Calculated properties

Crystal  Symmetry  System  Method  Remark  Result
RuCl₄* on Al-precovered Ru(0001), 13.8 Al nm⁻²  -  1.02 nm² cell  optB88-vdW//rev-vdW-DF2  the same calculation in rev-vdW-DF2 missed its lab check on clean surfaces; it may split as it lands  change in adsorption energy from the clean surface (positive if weaker) 0.13 eV
NbSi2  P6222  Os on Si's site, rich limits set by the pure elements or spontaneous vacancies, ignoring other compounds  optB86b-vdW on r2SCAN geometries  not checked against measurements  solution energy (Nb-rich, Os from bulk Os) 1.44 eV; solution energy (Si-rich, Os from bulk Os) 2.24 eV
amorphous mixed oxide of indium, gallium and zinc in the atomic proportions 10:1:1  -  Zn atom (bonded to 5 O; 2.71 Å from the defect) at interstitial H (charge +1; as a hydroxyl; nearest metals In at 2.6 Å, In at 2.6 Å, Zn at 2.7 Å, In at 2.8 Å and In at 3.3 Å)  HSE06 on r2SCAN geometries  such values missed their lab check; a learned potential made the glass  quadrupole coupling C_Q of ⁶⁷Zn -20.2 MHz
F-decorated O vacancy near the interface of amorphous HfO₂ on amorphous InGaZn₄O₇  -  0.2 Å into the amorphous HfO2 from interface 1  HSE06 hybrid DFT  one site in one model; the defect moves or rebonds away from this site; a lower structure may be missing; its depth differs with its charge; not checked against measurements  passivation reaction energy (negative if exothermic) exchanging atoms with F2 molecules (Fermi level at mid-gap of amorphous InGaZn4O7) -1.95 eV; passivation reaction energy (negative if exothermic) from HF, releasing 1/2 H2 (Fermi level at mid-gap of amorphous InGaZn4O7) 0.95 eV
clean Ag(111) single-crystal surface  -  ordered monolayer of the carboxylic acid C12H24O2 (R-COOH → RCOO* + ½ H2, R = undecyl), 5.56 molecules per nm², 2 per cell  optB88-vdW on rev-vdW-DF2 geometries  not checked against measurements  reaction energy per molecule (from the uncoated surface and the gas, negative if favourable) -1.65 eV
hydroxylated (-111) face of monoclinic-phase HfO₂ with singly coordinated OH at 2.3 nm⁻² and bridging OH at 2.3 nm⁻²  -  band of the bend of CH bonded to two C and Hf (mixed with the C-C stretch of CH bonded to two C and Hf; the highest in wavenumber of 6 such; 4 modes per cell) at the reacting site after the step O-H* + HfCp2Cl2 → O-Hf(C5H5)2Cl* + HCl, 1.3 nm² cell  DFT (PBEsol)  not checked against measurements; the product may have lower forms  infrared intensity (per cell, field normal to the surface) 2.8 km/mol
amorphous indium gallium oxide with an atomic In:Ga ratio of 3:1  -  O atom (of those within 4 Å) whose 1s level changes most at an O vacancy (charge 0)  r2SCAN with half a core hole  such values missed their lab check; a learned potential made the glass; some sites may ionize in a larger cell; some sites aren't minima in HSE06; some sites include a lasting rearrangement of the glass  shift of the centroid of the O K-edge absorption (relative to the same atom without the defect, mean over 28 sites) -0.15 eV; shift of the centroid of the O K-edge absorption (relative to the same atom without the defect, lowest of 28 sites) -0.45 eV; shift of the centroid of the O K-edge absorption (relative to the same atom without the defect, highest of 28 sites) 0.39 eV; scatter (1σ) of the shift of the centroid of the O K-edge absorption (over 28 sites) 0.18 eV; shift of the centroid of the O K-edge absorption (relative to the same atom without the defect, mean over the 10 sites where it's bonded to 2 In and 1 Ga) -0.13 eV; shift of the centroid of the O K-edge absorption (relative to the same atom without the defect, mean over the 3 sites where it's bonded to 2 In and 2 Ga) -0.25 eV
F- and NH-terminated amorphous Si₃N₄ (4.3 and 4.3 per nm², respectively)  -  Cl atom (bonded to Hf; one of 4 alike) of intact adsorbed HfCl4, coverage 0.86 per nm²  PBEsol ΔSCF on r2SCAN+rVV10 geometries  not checked against measurements; one small patch, and a learned potential made the glass; the surface is metastable, as it has a lower form  core-level Cl 2p3/2 binding-energy shift (relative to Cl bonded to Hf in gaseous HfCl4) -2.22 eV
diffusion of the pair of substitutional S and a vacancy on Ni sites along the coincidence interface of NiAl(110) with two sheets of graphene  -  matched at 9:20 surface cells, rotated by 30°, graphene strained by 0.8% and -1.2%  r2SCAN+rVV10  the same calculation in r2SCAN missed its lab check; an idealized interface  segregation energy from the same defect in bulk NiAl (negative if bound) -2.94 eV
gaseous VO(OEt)3  -  name: triethoxooxovanadium  binary-encounter-Bethe (BEB) theory on G0W0 levels//ωB97X-D3(BJ)  not checked against measurements  electron-impact ionization rate coefficient (Maxwellian electrons, kT = 2 eV) 4.3e-16 m³/s; electron-impact ionization rate coefficient (Maxwellian electrons, kT = 3 eV) 4.1e-15 m³/s; electron-impact ionization rate coefficient (Maxwellian electrons, kT = 5 eV) 3e-14 m³/s; electron-impact ionization rate coefficient (Maxwellian electrons, kT = 10 eV) 1.7e-13 m³/s
solid Os(C5Me5)H5  -  molecular crystal, space group P21212, 4 formula units per primitive cell  r2SCAN-D4//rev-vdW-DF2  the same calculation in rev-vdW-DF2 missed its lab check on differences between like compounds; melting and decomposition are ignored; this method overstates metal-organics' vapor pressures, on average over tenfold; a very soft mode may overstate the entropy and pressure  log10 of the vapor pressure in Pa (25 °C) 1.4; log10 of the vapor pressure in Pa (50 °C) 2.4; log10 of the vapor pressure in Pa (100 °C) 4.1; log10 of the vapor pressure in Pa (150 °C) 5.4; sublimation temperature at a vapor pressure of 1 Torr 316 K
4H-carborundum  P6₃mc  carbon on the silicon site neighboring boron substituting for silicon, 4H polytype, charge 0, C1 symmetry, local vibrational mode: the 4th highest of 5 found about its light atoms, in a phonon gap  r2SCAN meta-GGA  its lab check passed, but had no case like this; further local modes may be missing  isotope shift of the harmonic wavenumber (¹³C in place of ¹²C at the defect's C) -3.1 cm-1
amorphous SrTiO3  -  reaction Ti-O + H2 → Ti-H + H-O of one molecule with one Ti-O bond, at one 1.84 Å bond picked for a low product, with the attacked Ti bonded to 5 O, and the leaving O to 1 Ti and 4 Sr at angles of 89°, 95°, 105° and 159° to the bond  PBE0-D3(BJ) on r2SCAN+rVV10 geometries  barely checked against measurements; a learned potential made the glass; other bonds change too; probably about 0.2 eV too low, to judge by coupled cluster on molecules; the search is unsure in glasses with a metal; reducing the cations instead may be far more favourable; the attacked bond doesn't fully break  transition-state energy (relative to the free gas and the empty glass) 1.09 eV
SiH3N(CH3)2 adsorbed on Si-terminated MnP-type RhSi(011) (axes b < a < c) precovered with 3.8 N(CH3)2 per nm²  -  1.58 nm² cell  rev-vdW-DF2  an adsorbed state may be short-lived; it may split as it lands  C-N bond length within the adsorbate 1.46 Å; N-Si bond length within the adsorbate 1.73 Å; longest Si-H bond length within the adsorbate 1.50 Å
(101) face of α-cristobalite (SiO₂) bearing 4.9 single silanols (≡Si–OH) per square nanometre  -  reaction B-O-H* + SiH3(NiPr2) → B-O-SiH3* + HNiPr2 (next cycle's ligand exchange; following O-H* + BCl3 → O-BCl2* + HCl and then O-BCl2* + H2O → O-BCl(OH)* + HCl and then O-BCl(OH)* + H2O → O-B(OH)2* + HCl; the grafted B is bonded to one O of the surface), 1.63 nm² cell  RPBE//r2SCAN+rVV10  not checked against measurements  adsorption energy before reaction (negative if bound) 0.37 eV; reaction energy (from the separated reactants to the separated products) -0.57 eV; reaction energy (from the separated reactants to the adsorbed products, before desorption) -0.02 eV; desorption energy of the gaseous product -0.55 eV
an extra O atom in amorphous TaB2  -  mean over cells, no tunneling  PBEsol + harmonic transition-state theory on rescaled r2SCAN geometries and vibrations  not checked against measurements; a saddle's energy may be too low, if the glass itself settled; a most stable site has a host atom moved to another place, and a lower one may have been missed; one hop may have a higher saddle; an unconverged hop may be higher; for H in metallic glasses such barriers are mostly above the measured ones; a learned potential made the glass; may be off by several orders of magnitude  log10 of the diffusivity in m²/s (25 °C) -57.8; log10 of the diffusivity in m²/s (100 °C) -47.5; log10 of the diffusivity in m²/s (400 °C) -29.4
HfN  Fm-3m  free-standing 1.69 nm thick (111) film, 13 atomic layers, both faces Hf-terminated  PBEsol + non-self-consistent spin-orbit coupling on rescaled r2SCAN geometries  functionals differ widely on its moments  density of states at the Fermi level 0.490 states/(eV atom)
the product complex of the gas-phase ligand exchange RhH2Cl + AlH3 → RhH3 + AlH2Cl  -  singlet  ωB97X-D3(BJ)  -  Al-Cl distance (bond that the reaction forms) 2.11 Å; Al-Cl Mayer bond order (bond that the reaction forms) 1.14
a-In-Zn-O (In:Zn = 2:1) containing an O_i defect  -  at a site where it rests at charge 0 as a peroxide ion, with O bonded to In at 2.16 Å, In at 2.36 Å, In at 2.43 Å, In at 2.57 Å, and O bonded to In at 2.20 Å, In at 2.31 Å  HSE06 hybrid DFT  a learned potential made the glass; not checked against measurements, and a related check on crystals missed; one site in one model; includes a lasting rearrangement of the glass  transition level above valence band (0/-2) 1.29 eV
table salt (NaCl)  Fm-3m  in tension along [110], other stresses relaxed  DFT (PBEsol)  -  true tensile stress (at 1% tensile strain) 0.35 GPa; true tensile stress (at 2.5% tensile strain) 0.81 GPa; true tensile stress (at 5% tensile strain) 1.58 GPa; true tensile stress (at 7.5% tensile strain) 2.27 GPa; true tensile stress (at 10% tensile strain) 2.89 GPa; true tensile stress (at 12.5% tensile strain) 3.44 GPa
interstitial O in the HfO₂/Si(001) interface region  -  0.5 Å into the amorphous HfO2 from interface 1, the upper (001) face of Si against HfO2, bonded to 1 Hf + 2 Si at charge 0, bonded to 1 Hf + 1 Si at charge -2, Fermi level at the VBM of Si, against O2 molecules  r2SCAN meta-GGA  one site in one model; the defect moves or rebonds away from this site; not converged with the cell's size; not checked against measurements  formation energy (charge 0) -4.43 eV
cobalt monoaluminide (CoAl)  Pm-3m  in shear on (110) along [001], other stresses relaxed  r2SCAN meta-GGA  run without spin, though a magnetic state lies lower at the highest stress  strain energy (at 1.4% shear strain) 1.1 meV/atom; strain energy (at 3.5% shear strain) 7.0 meV/atom; strain energy (at 7% shear strain) 27.7 meV/atom; strain energy (at 10.5% shear strain) 60.7 meV/atom; strain energy (at 14% shear strain) 104.3 meV/atom; strain energy (at 17.5% shear strain) 156.2 meV/atom
substitutional Ga on the Si site near the interface of Si₃N₄ on the polar faces of Al₀.₂₅Ga₀.₇₅N  -  4.0 Å into the amorphous Si3N4 from interface 1, the metal face, (0001), of Al0.25Ga0.75N against Si3N4, at a site bonded to 4 N  HISS  one site in one model; a metastable level in HSE06; its rebonding leaves an atom further out short of a bond; involves a charge at which the stack's own anions bond to each other; the same calculation in HSE06 missed its lab check  transition level above valence band of Al0.25Ga0.75N (+1/0) 1.51 eV
bare WC(0001), ending in W  -  ordered monolayer of the phosphonic acid C10H6F17O3P (R-PO(OH)2 → RPO3H* + ½ H2, R = 1H,1H,2H,2H-perfluorodecyl), 2.28 molecules per nm², 1 per cell  optB88-vdW on rev-vdW-DF2 geometries  this kind of calculation missed its lab check; such changes were mostly too negative; noisy by about 0.05 eV  change in work function on coating -1.66 eV